reaction Co(CH3CH(CH2)NC(CH3)NCH(CH3)CH3)* → Co* + CH3CH(CH2)NC(CH3)NCH(CH3)CH3* on Co/Si-terminated CoSi(100) precovered with 15.4 Si per nm², in-plane cell area 1.56 nm² / rev-vdW-DF2 (remark: the surface itself rearranges; the layer is metastable) / Co-N distance in the transition state (breaking bond) 2.43 Å / magnitude of the transition state's imaginary frequency (rigid slab) 22 cm-1 / net Bader charge on the adsorbate in the transition state -1.80 e / zero-point correction to the forward barrier -0.02 eV